Simulation summary

r²SCAN gives an O atom (bonded to 3 In and 1 Ga at 1.83 to 2.58 Å) in amorphous 2:1:1 indium-gallium-zinc oxide (quenched structure 5, no defects) (remark: such values missed their lab check; a learned potential made the glass) a quadrupole coupling C_Q of ¹⁷O of 3.71 MHz and a field-gradient asymmetry η of 0.89. HSE06 on r2SCAN geometries gives an O atom (bonded to 3 In and 1 Ga at 2.04 to 2.38 Å) in non-crystalline InGaZnO4 (quenched structure 5, no defects) (remark: such values missed their lab check; a learned potential made the glass) a quadrupole coupling C_Q of ¹⁷O of -1.23 MHz. LAK on r2SCAN geometries gives an O atom (bonded to 3 In and 1 Zn at 2.01 to 2.37 Å) in amorphous In-Zn oxide (In:Zn = 2:1) (defect-free, quenched sample 1) (remark: such values missed their lab check; a learned potential made the glass) a quadrupole coupling C_Q of ¹⁷O of 1.53 MHz. LAK on r2SCAN geometries gives an O atom (bonded to 3 In and 1 Zn; 2.86 Å from the defect) at interstitial H (charge -1; as H on metal; nearest metals In at 1.8 Å, Ga at 2.2 Å, Zn at 2.3 Å, In at 3.1 Å and In at 3.3 Å) in amorphous 3:1:2 indium-gallium-zinc oxide (remark: such values missed their lab check; a learned potential made the glass; usually not the lowest form at this charge) a quadrupole coupling C_Q of ¹⁷O of 2.16 MHz. r²SCAN predicts that an O atom (bonded to 3 In at 2.03 to 2.14 Å) in amorphous InZnO_x (In/Zn = 5/1) (quenched structure 2, no defects) (remark: such values missed their lab check; a learned potential made the glass) has a quadrupole coupling C_Q of ¹⁷O of 5.23 MHz and a field-gradient asymmetry η of 0.32. LAK on r2SCAN geometries predicts that an O atom (bonded to 2 In, 1 Ga and 1 Zn; 3.44 Å from the defect) at an O vacancy (charge +2; the missing O was bonded to 2 In and 1 Zn; nearest metals Zn at 2.0 Å, In at 2.4 Å, In at 2.6 Å, In at 3.1 Å and Zn at 3.1 Å) in amorphous 4:2:3 indium-gallium-zinc oxide (remark: such values missed their lab check; a learned potential made the glass) has a quadrupole coupling C_Q of ¹⁷O of -2.56 MHz. r²SCAN gives an O atom (neighbours Ga at 1.96 Å (which has 5 O), Ga at 1.97 Å (5 O), Ga at 2.01 Å (6 O); 2.62 Å from the defect) at interstitial H (charge -1; as H on metal; nearest metals Ga at 1.5 Å, Ga at 3.0 Å, Ga at 3.1 Å, Ga at 3.1 Å and Ga at 3.2 Å) in amorphous Ga2O3 (remark: such values missed their lab check; a learned potential made the glass; usually not the lowest form at this charge) a quadrupole coupling C_Q of ¹⁷O of 4.80 MHz and a field-gradient asymmetry η of 0.32. r²SCAN gives an O atom (bonded to 2 In and 2 Ga; 3.72 Å from the defect) at an O vacancy holding one H (charge +1; as H on metal; the missing O was bonded to 1 In, 1 Ga and 1 Zn; nearest metals Zn at 1.7 Å, Ga at 2.0 Å, In at 2.6 Å, Ga at 3.1 Å and Ga at 3.2 Å) in amorphous 1:3:2 indium-gallium-zinc oxide (remark: such values missed their lab check; a learned potential made the glass) a quadrupole coupling C_Q of ¹⁷O of 3.85 MHz and a field-gradient asymmetry η of 0.65. r²SCAN gives an O atom (bonded to 3 In and 1 Zn; 3.40 Å from the defect) at an O vacancy holding one H (charge -1; as H on metal; the missing O was bonded to 1 Ga and 2 Zn; nearest metals In at 1.6 Å, In at 1.8 Å, Zn at 1.9 Å, Zn at 3.5 Å and In at 3.6 Å) in amorphous 5:1:3 indium-gallium-zinc oxide (remark: such values missed their lab check; a learned potential made the glass; it may ionize in a larger cell; metals trap two of the electrons, and in HSE06 such forms are almost never as stable as charge +1) a quadrupole coupling C_Q of ¹⁷O of 1.77 MHz and a field-gradient asymmetry η of 0.14. r²SCAN gives an O atom (bonded to 1 In, 1 Ga and 2 Zn at 1.95 to 2.13 Å) in amorphous In-Ga-Zn oxide (In:Ga:Zn = 3:1:1) (defect-free, quenched sample 1) (remark: such values missed their lab check; a learned potential made the glass) a quadrupole coupling C_Q of ¹⁷O of 2.02 MHz and a field-gradient asymmetry η of 0.59. HSE06 on r2SCAN geometries predicts that an O atom (bonded to 2 In and 2 Ga at 1.86 to 2.49 Å) in amorphous 3:2:1 indium-gallium-zinc oxide (quenched structure 1, no defects) (remark: such values missed their lab check; a learned potential made the glass; the sign means little, as η is near 1) has a quadrupole coupling C_Q of ¹⁷O of -3.27 MHz. HSE06 on r2SCAN geometries gives an O atom (bonded to 3 In; 3.38 Å from the defect) at interstitial H (charge +1; as a hydroxyl; nearest metals Zn at 2.4 Å, Zn at 2.6 Å, In at 2.7 Å, In at 2.9 Å and Zn at 3.0 Å) in amorphous 5:1:6 indium-gallium-zinc oxide (remark: such values missed their lab check; a learned potential made the glass; the sign means little, as η is near 1) a quadrupole coupling C_Q of ¹⁷O of -3.35 MHz.